DFT results

compound  space group  system  measured  theory  result
GaPdRhZr  F-43m, No. 216  -  -  DFT (r2SCAN)  interband ε2 (0.5 eV) 65; interband ε2 (0.75 eV) 37; interband ε2 (1 eV) 36; interband ε2 (1.25 eV) 18; interband ε2 (1.5 eV) 9.5; interband ε2 (2 eV) 11
AgPt2Ge4  C2/m, No. 12  -  -  DFT (r2SCAN)  field gradient Vzz (Ag) -10.9 ×10²¹ V/m²; field gradient's asymmetry (Ag) 0.04
In2Cd2PtRhLi2  P-4m2, No. 115  -  -  DFT (r2SCAN)  electrons per atom (filled shells, In 5s) 1.3; band centre from the Fermi level (filled shells, In 5s) -6.08 eV; electrons per atom (filled shells, In 5p) 2.7; band centre from the Fermi level (filled shells, In 5p) -2.98 eV
SnCaBa  P-62m, No. 189  -  -  DFT (r2SCAN)  quadrupole coupling size (Ca) 1.28 MHz; highest NQR line (Ca) 0.274 MHz
Cu2ZnSiS4  Pc  -  Cu2ZnSiS4 (orthorhombic wurtz-stannite, Pmn21): optical gap = 3.25 eV (optical band edge)  hybrid DFT (HSE06)  calculated band gap 3.1 eV
Ga3AgTi2  Imm2, No. 44  -  -  DFT (r2SCAN)  electrons per atom (filled shells, Ga 4p) 2.5; band centre from the Fermi level (filled shells, Ga 4p) -3.80 eV
Ti2Ni  I4/mcm  -  -  DFT (r2SCAN)  electrons per atom (filled shells, Ti 3d) 2.9; band centre from the Fermi level (filled shells, Ti 3d) -1.40 eV; electrons per atom (filled shells, Ni 3d) 8.8; band centre from the Fermi level (filled shells, Ni 3d) -2.68 eV
Sr3CaNi  Pm-3m  -  -  DFT (r2SCAN)  wavelength (dip in reflectance) 460 nm; reflectance (dip in reflectance) 45 %
B2 LuIr  Pm-3m  -  -  DFT (r2SCAN)  states at Fermi level with spin-orbit coupling 0.28 per eV per atom; cohesive energy with spin-orbit coupling 6.29 eV/atom
AgGdGe  P-62m, No. 189  -  -  DFT (r2SCAN)  shear modulus 52.6 GPa; Young's modulus 131 GPa; Poisson ratio 0.25; density 8.86 g/cm³; hydrostatic bulk modulus 87.5 GPa; universal anisotropy index 0.15
Ga2Pt2ThLi  P-3m1, No. 164  -  -  DFT (r2SCAN)  interband ε2 (0.5 eV) 100; interband ε2 (0.75 eV) 54; interband ε2 (1 eV) 32; interband ε2 (1.25 eV) 28; interband ε2 (1.5 eV) 22; interband ε2 (2 eV) 11
Ag10LaSr  Pmmm, No. 47  -  -  DFT (r2SCAN)  field gradient Vzz (Sr) 5.10 ×10²¹ V/m²; field gradient's asymmetry (Sr) 0.13; quadrupole coupling size (Sr) 37.6 MHz; highest NQR line (Sr) 6.26 MHz; field gradient Vzz (La) 8.20 ×10²¹ V/m²; field gradient's asymmetry (La) 0.12
NbRhIr4  Cmmm  -  -  DFT (r2SCAN)  permittivity at 633 nm (ε1) -5.7; permittivity at 633 nm (ε2) 43
Sm9Sb5O5  P4/n  121Sb Mössbauer spectrum  -  DFT (r2SCAN)  mean isomer shift against InSb 1.54 mm/s
CHKN4O  P2_1/c, No. 14  -  -  r2SCAN+rVV10  shear modulus 9.9 GPa; Young's modulus 24.9 GPa; Poisson ratio 0.26; density 2.10 g/cm³; hydrostatic bulk modulus 12.4 GPa; universal anisotropy index 7.2
La2Co3PdAs4  P-4m2  -  -  DFT (r2SCAN)  states at the Fermi level 0.39 per eV per atom
Au2SrSiTe4  I222, No. 23  -  -  r2SCAN+rVV10  mean Bader charge (Sr) 1.54 e; mean Bader charge (Au) -0.24 e; mean Bader charge (Si) 0.82 e; mean Bader charge (Te) -0.47 e
Al4Ga3AgCa2  P-4m2, No. 115  -  -  DFT (r2SCAN)  plasma frequency 4.16 eV; rms Fermi velocity 7.72 ×10⁵ m/s; resistivity times mean free path 23.4 ×10⁻¹⁶ Ω m²; lowest plasma frequency 1.75 eV; highest plasma frequency 4.95 eV; resistivity times mean free path along best axis 17.0 ×10⁻¹⁶ Ω m²
ZnMnBaP  P4/nmm, No. 129  -  -  r2SCAN+rVV10  mean Bader charge (Ba) 1.22 e; mean Bader charge (Mn) 0.77 e; mean Bader charge (Zn) -0.44 e; mean Bader charge (P) -1.55 e
C7H15NO10Zn  P-1, No. 2  -  -  r2SCAN+rVV10 shifted to the HSE06 gap  refractive index at 589 nm (at 27° from a) 1.49; refractive index at 589 nm (at 40° from b) 1.75; refractive index at 589 nm (at 42° from c) 1.79
roubaultite (Cu2U3O8(CO3)2(OH)2·4H2O)  -  -  -  r2SCAN+U+rVV10  other spins edge below the valence band top 0.11 eV; other spins edge above the conduction band bottom 0.00 eV
GaCrCo2  P4/mmm, No. 123  -  -  DFT (r2SCAN)  unscreened plasma energy of free electrons 3.67 eV; least unscreened plasma energy over polarisations 3.61 eV; lowest plasmon 16.22 eV; sunlight absorbed by an opaque piece 45 %; daylight through a 10 nm film 15 %; width of hyperbolic range 0.00 eV
AgNiTi  I4mm, No. 107  -  -  DFT (r2SCAN)  reflectance (450 nm) 54 %; reflectance (550 nm) 52 %; reflectance (633 nm) 47 %; reflectance (650 nm) 47 %
Pd9CrTe2  P4/mmm, No. 123  -  -  DFT (r2SCAN)  states at the Fermi level per eV per atom of its element (Cr 3d) 1.33; states at the Fermi level per eV per atom of its element (Pd 4d) 0.64; states at the Fermi level per eV per atom of its element (Te 5s) 0.057; states at the Fermi level per eV per atom of its element (Te 5p) 0.87